According to r2SCAN, the Fe_i defect in Zr4CN3 (space group R-3m, no. 166) has a single-atom iron binding energy in the host of -5.75 eV, a volume occupied by a single inserted Fe atom of 15.1 Å3 and a ΔM_tot of the cell on adding one Fe atom of 0.00 μB.
At the r2SCAN level, the Fe_i defect in V4SiC2 (space group Cmcm, no. 63) shows a single-atom iron binding energy in the host of -2.79 eV, a volume occupied by a single inserted Fe atom of 13.3 Å3 and a ΔM_tot of the cell on adding one Fe atom of 0.00 μB.